Calculated properties

Task: estimate the r2SCAN meta-GGA result for a (0001)-oriented rhombohedral AcGe3 surface (#166).
Answer: surface energy 0.45 J/m2

Task: estimate the r2SCAN meta-GGA result for monoclinic CaHo4N4 (#10) (remark: 4f moments left out; the magnetic order is undecided).
Answer: largest atomic moment 0.04 μB, magnetisation 0.04 T and size of the spin polarisation at Fermi level 47 %